{"compound": "SnCd2SiAs4", "space_group": "I-42m, No. 121", "system": "holes", "method": "HSE06 with spin–orbit coupling", "highest power factor over relaxation time (with a coefficient of at least 100 microvolt per K, 300 K) [×10¹⁰ W/(m K² s)]": 9.6}
{"compound": "NbAlBaO5", "space_group": "C2/c, No. 15", "system": "Nb vacancy defect (VNb), in the growth that favours it most", "method": "r2SCAN with HSE06 band edges", "formation energy with Fermi level at valence band top (charge +3) [eV]": 1.80}